Simulation summary

1. rhombohedral Bi₂RuFeO₆ (R3), +3.6% strain applied along the [0001] axis: GGA-PBEsol lattice constant a 5.572 Å, lattice constant c 13.77 Å, density 9.030 g/cm³, mean distance to the nearest neighbour 2.066 Å, shortest distance from Ru to its first shell of neighbours 2.021 Å, longest distance from Ru to its first shell of neighbours 2.028 Å
2. C14 TaCo₂: GGA-PBEsol lattice constant a 4.705 Å, lattice constant c 7.678 Å, density 13.48 g/cm³, mean distance to the nearest neighbour 2.476 Å [experimental value: a = 4.797, c = 7.827 Å (α, MgZn2 type, X-ray diffraction); TaCo2 (α, MgZn2 type, P63/mmc): density 12.73 g/cm³ (X-ray density, X-ray diffraction)]
3. C11b TaNi₂: GGA-PBE lattice constant a 3.174 Å, lattice constant c 7.900 Å, density 12.45 g/cm³, mean distance to the nearest neighbour 2.600 Å [experimental value: a = 3.16, c = 7.95 Å (Cr2Al type, X-ray powder diffraction)]
4. β-InGaO₃, +0.8% (001) biaxial strain: GGA-PBEsol lattice constant a 13.10 Å, lattice constant b 3.259 Å, lattice constant c 5.989 Å, density 6.173 g/cm³, mean distance to the nearest neighbour 1.906 Å, shortest distance from O to its first shell of neighbours 1.831 Å
5. tetragonal ordered SrHf₀.₅Ti₀.₅O₃ (P4/mmm), -2% (001) biaxial strain: GGA-PBEsol lattice constant a 5.527 Å, lattice constant c 4.061 Å, density 6.660 g/cm³, mean distance to the nearest neighbour 2.109 Å, shortest distance from O to its first shell of neighbours 1.900 Å, longest distance from O to its first shell of neighbours 2.030 Å
6. orthorhombic CoAuSi₂ (Pmn2₁), -2.4% strain applied along the [100] axis: GGA-PBE lattice constant a 3.426 Å, lattice constant b 5.542 Å, lattice constant c 5.994 Å, density 9.106 g/cm³, mean distance to the nearest neighbour 2.352 Å, shortest distance from Si to its first shell of neighbours 2.311 Å
7. rhombohedral ScGaZnO₄ (R3m): GGA-PBE lattice constant a 3.313 Å, lattice constant c 25.87 Å, density 4.946 g/cm³, mean distance to the nearest neighbour 1.990 Å, shortest distance from Zn to its first shell of neighbours 1.981 Å, longest distance from Zn to its first shell of neighbours 2.016 Å
8. Ru2GeSi (P21), -0.75% uniaxial strain along [010]: GGA-PBE lattice constant a 4.820 Å, lattice constant b 4.781 Å, lattice constant c 4.839 Å, density 9.021 g/cm³, mean distance to the nearest neighbour 2.426 Å, shortest distance from Ge to its first shell of neighbours 2.450 Å
9. orthorhombic InSn₅ (F222), +2% (001) biaxial strain: GGA-PBE lattice constant a 3.292 Å, lattice constant b 8.524 Å, lattice constant c 24.80 Å, density 6.761 g/cm³, mean distance to the nearest neighbour 3.072 Å, shortest distance from In to its first shell of neighbours 3.083 Å
10. Fe2GaAs (P21), +2% biaxial strain in the (001) plane: LDA lattice constant a 4.632 Å, lattice constant b 4.630 Å, lattice constant c 4.502 Å, density 8.821 g/cm³, mean distance to the nearest neighbour 2.312 Å, shortest distance from Ga to its first shell of neighbours 2.386 Å
11. monoclinic TaW₂Mo (P2/m): GGA-PBEsol lattice constant a 2.757 Å, lattice constant b 4.487 Å, lattice constant c 5.247 Å, density 16.76 g/cm³, mean distance to the nearest neighbour 2.736 Å, β of the conventional cell 100.3 °
12. α-trisilicon tetranitride (P31c): GGA-PBEsol lattice constant a 7.771 Å, lattice constant c 5.633 Å, density 3.163 g/cm³, mean distance to the nearest neighbour 1.732 Å, shortest distance from Si to its first shell of neighbours 1.726 Å, longest distance from Si to its first shell of neighbours 1.753 Å [experimental value: a = 7.748, c = 5.618 Å (hexagonal, 298 K, hexagonal form with the longer c axis), density 3.19 g/cm³ (α)]
13. trigonal TiMoTe₄ (P3̄m1), -1% (0001) biaxial strain: rev-vdW-DF2 lattice constant a 3.586 Å, lattice constant c 27.85 Å, density 7.006 g/cm³, mean distance to the nearest neighbour 2.751 Å, shortest distance from Mo to its first shell of neighbours 2.740 Å, longest distance from Mo to its first shell of neighbours 2.741 Å
14. trigonal Ga₅AlP₆ (P3m1): GGA-PBE lattice constant a 3.882 Å, lattice constant c 19.18 Å, density 3.723 g/cm³, mean distance to the nearest neighbour 2.381 Å
15. orthorhombic ordered Sn₀.₁Ge₀.₉ (Imm2), at 6 gigapascals: GGA-PBEsol lattice constant a 3.977 Å, lattice constant b 19.89 Å, lattice constant c 5.619 Å, density 5.769 g/cm³, mean distance to the nearest neighbour 2.415 Å, shortest distance from Sn to its first shell of neighbours 2.535 Å
16. hcp elemental cadmium, +2% (0001) biaxial strain: GGA-PBE lattice constant a 3.096 Å, lattice constant c 5.560 Å, density 8.088 g/cm³, mean distance to the nearest neighbour 3.096 Å, shortest distance from Cd to its first shell of neighbours 3.096 Å, longest distance from Cd to its first shell of neighbours 3.305 Å [experimental value: unstrained Cd (P63/mmc): density 8.64 g/cm³ (given as specific gravity); unstrained Cd (hcp, P63/mmc): a = 2.979, c = 5.616 Å (polycrystal, 298 K, powder x-ray diffraction)]
17. monoclinic IrPt₂NiSi₄ (Pm), -0.75% (100) biaxial strain: GGA-PBE lattice constant a 5.472 Å, lattice constant b 3.510 Å, lattice constant c 5.948 Å, density 10.95 g/cm³, mean distance to the nearest neighbour 2.389 Å, shortest distance from Si to its first shell of neighbours 2.363 Å
18. orthorhombic Co₃Cu₃Sn₂ (Pmm2), -0.75% strain applied along the [010] axis: GGA-PBEsol lattice constant a 4.252 Å, lattice constant b 5.295 Å, lattice constant c 4.575 Å, density 9.753 g/cm³, mean distance to the nearest neighbour 2.550 Å, shortest distance from Co to its first shell of neighbours 2.529 Å
19. rhombohedral ordered GeS₀.₅Se₀.₅ (R3̄m), at 2 gigapascals: GGA-PBEsol lattice constant a 3.821 Å, lattice constant c 18.69 Å, density 5.401 g/cm³, mean distance to the nearest neighbour 2.681 Å, shortest distance from Se to its first shell of neighbours 2.742 Å, longest distance from Se to its first shell of neighbours 2.742 Å
20. orthorhombic Ti₂NbMo₃ (Cmmm), +2.4% (001) biaxial strain: GGA-PBEsol lattice constant a 3.244 Å, lattice constant b 4.681 Å, lattice constant c 12.67 Å, density 8.227 g/cm³, mean distance to the nearest neighbour 2.646 Å, shortest distance from Ti to its first shell of neighbours 2.617 Å
21. monoclinic InTaSb₂O (C2/m), at 12 gigapascals: GGA-PBEsol lattice constant a 7.587 Å, lattice constant b 10.46 Å, lattice constant c 6.505 Å, density 8.846 g/cm³, mean distance to the nearest neighbour 2.397 Å, mean distance from the Sb site to its first shell of neighbours 2.739 Å
22. Au2Mn2OF6 (Fd-3m): PBE+U lattice constant a 10.72 Å
23. monoclinic ordered Ta₀.₅Nb₀.₅VO₅ (Pm), -0.5% (100) biaxial strain: GGA-PBE lattice constant a 5.511 Å, lattice constant b 3.435 Å, lattice constant c 11.81 Å, density 3.979 g/cm³, mean distance to the nearest neighbour 1.787 Å, shortest distance from V to its first shell of neighbours 1.640 Å
24. Na5InSe2S2 (P21): GGA-PBEsol lattice constant a 6.813 Å, lattice constant b 9.097 Å, lattice constant c 7.898 Å, density 3.065 g/cm³, mean distance to the nearest neighbour 2.662 Å, β of the conventional cell 90.11 °